Computed values

Compound & Symmetry & System & Theory & Remark & Result \\
\hline
Sc$_4$ZnMnSe$_8$ & No. 216 & - & PBEsol+U & doubtful: the gap is so narrow that the bands may be inverted & harmonic average of the effective mass of holes over crystal directions 0.283 m_e \\
SnPb$_5$S$_3$Te$_3$ & No. 156 & - & WC & doubtful: the gap is so narrow that the bands may be inverted & harmonic average of the effective mass of holes over crystal directions 0.139 m_e \\
Cu$_2$BiYTe$_4$ & No. 10 & - & N12 & - & harmonic average of the effective mass of holes over crystal directions 0.474 m_e; median optical transition energy 2.784 eV \\
InCu$_3$BaS$_4$ & No. 40 & - & r2SCAN & - & harmonic average of the effective mass of holes over crystal directions 0.952 m_e; median optical transition energy 5.242 eV \\
Y2SnTe4 & Cm & at 1 GPa & r2SCAN & - & harmonic average of the effective mass of holes over crystal directions 0.775 m_e \\
Zn$_4$MgSSe$_4$ & No. 160 & (10-10) in-plane biaxial strain of +1.5% & r2SCAN & - & harmonic average of the effective mass of holes over crystal directions 0.387 m_e; energy difference ΔE with respect to the unstrained lattice 3.366 meV/atom; half-trace of the in-plane stress tensor (compression negative) 1.655 GPa \\
Zn$_2$Hg$_4$PbCdTe$_8$ & No. 8 & - & r2SCAN & - & harmonic average of the effective mass of holes over crystal directions 0.234 m_e \\
PbGeBr$_4$ & No. 10 & - & r2SCAN+rVV10+SOC & doubtful & harmonic average of the effective mass of holes over crystal directions 1.019 m_e \\
AlInO$_3$ & No. 161 & (0001)-plane biaxial strain: -1.5%, cell clamped out of plane & SCAN+rVV10 & - & harmonic average of the effective mass of holes over crystal directions 2.260 m_e; energy difference ΔE with respect to the unstrained lattice 9.491 meV/atom; half-trace of the in-plane stress tensor (compression negative) -9.362 GPa \\
Ta$_2$Y$_3$N$_5$O$_2$ & No. 139 & lattice parameters set to La$_3$Ta$_2$N$_5$O$_2$ values & EV93 & - & harmonic average of the effective mass of holes over crystal directions 0.860 m_e \\
NaAu3TiTe4 & P-43m & - & rMS-RPBEl & - & harmonic average of the effective mass of holes over crystal directions 0.294 m_e \\
Al$_3$In$_2$As$_3$Sb$_2$ & No. 44 & (001) in-plane biaxial strain of +1.5% & r2SCAN & - & harmonic average of the effective mass of holes over crystal directions 0.169 m_e; energy difference ΔE with respect to the unstrained lattice 3.347 meV/atom; half-trace of the in-plane stress tensor (compression negative) 1.287 GPa \\
InAgSe$_2$ & No. 84 & under uniaxial strain of +1% in the [100] direction & r2SCAN & doubtful & harmonic average of the effective mass of holes over crystal directions 0.846 m_e \\
InAuGeSe$_2$S$_2$ & No. 5 & under uniaxial strain of +1.6% in the [100] direction & r2SCAN & doubtful & harmonic average of the effective mass of holes over crystal directions 1.268 m_e \\
MgSn$_2$O$_3$ & No. 31 & (001)-plane biaxial strain: +2%, cell clamped out of plane & PBEsol & - & harmonic average of the effective mass of holes over crystal directions 0.577 m_e; median optical transition energy 3.661 eV; energy difference ΔE with respect to the unstrained lattice 2.848 meV/atom; half-trace of the in-plane stress tensor (compression negative) 1.377 GPa \\
Pb2ZrTiO6 & P4/mmm & - & mBJ & - & harmonic average of the effective mass of holes over crystal directions 0.555 m_e; median optical transition energy 6.503 eV \\
NiLuLiSi & No. 216 & - & SCAN & - & harmonic average of the effective mass of holes over crystal directions 0.325 m_e \\
AlGa$_5$P$_3$As$_3$ & No. 156 & - & r2SCAN & - & harmonic average of the effective mass of holes over crystal directions 0.213 m_e \\
TiMgO$_3$ & No. 99 & - & vdW-DF2 & doubtful & harmonic average of the effective mass of holes over crystal directions 1.443 m_e \\
Al$_3$InAs$_2$P$_2$ & No. 156 & under uniaxial strain of -1.5% in the [11-20] direction & r2SCAN & - & harmonic average of the effective mass of holes over crystal directions 0.352 m_e; energy difference ΔE with respect to the unstrained lattice 1.917 meV/atom; uniaxial stress (+ tensile, − compressive) -1.784 GPa \\
Pt$_2$TiZrSi$_2$ & No. 115 & - & PBEsol & - & harmonic average of the effective mass of holes over crystal directions 0.613 m_e; VRH shear modulus G 70.49 GPa; aggregate Young's modulus Y (VRH) 186.3 GPa; C$_{11}$ 280.0 GPa; C$_{12}$ 102.0 GPa \\
Al$_4$Ga$_4$Te$_3$SeS$_4$ & No. 156 & under uniaxial strain of -3% in the [11-20] direction & r2SCAN+D3(BJ) & doubtful & harmonic average of the effective mass of holes over crystal directions 0.276 m_e \\
Cd6ZnS2Se5 & R3m & -3.6% biaxial strain in the (0001) plane, other dimensions held & r2SCAN & - & harmonic average of the effective mass of holes over crystal directions 0.319 m_e; energy difference ΔE with respect to the unstrained lattice 30.86 meV/atom; half-trace of the in-plane stress tensor (compression negative) -5.195 GPa \\
LaBaO$_6$I & No. 149 & - & PBEsol+D3(BJ) & - & harmonic average of the effective mass of holes over crystal directions 1.418 m_e \\
SrCaS2O8 & R-3 & +1.6% uniaxial strain along [0001], other dimensions held & r2SCAN & - & harmonic average of the effective mass of holes over crystal directions 2.776 m_e; energy difference ΔE with respect to the unstrained lattice 0.296 meV/atom; uniaxial stress (+ tensile, − compressive) 1.101 GPa \\
CrRbS$_2$O$_8$ & No. 147 & [0001], [1-100] shear strain component = +2.4% & r2SCAN & doubtful & harmonic average of the effective mass of holes over crystal directions 6.934 m_e \\
CrCa$_2$O$_3$Br & No. 129 & - & MGGAC & not the ground state & harmonic average of the effective mass of holes over crystal directions 3.520 m_e; highest spin magnetic moment among all atomic sites 2.783 Bohr magnetons \\
CP$_2$OSe$_2$ & No. 19 & - & r2SCAN+D3(BJ) & doubtful & harmonic average of the effective mass of holes over crystal directions 4.237 m_e \\
BiLiSi$_2$O$_6$ & No. 146 & - & PBEsol & - & harmonic average of the effective mass of holes over crystal directions 1.193 m_e \\
massicot (PbO) & - & at a pressure of 1 GPa & r2SCAN+rVV10 & doubtful & harmonic average of the effective mass of holes over crystal directions 2.062 m_e \\
TiBaO$_3$ & No. 38 & - & PBEsol & doubtful & harmonic average of the effective mass of holes over crystal directions 1.193 m_e \\
PbCs$_2$F$_2$I$_4$ & No. 139 & - & HSE06 & doubtful & harmonic average of the effective mass of holes over crystal directions 0.847 m_e \\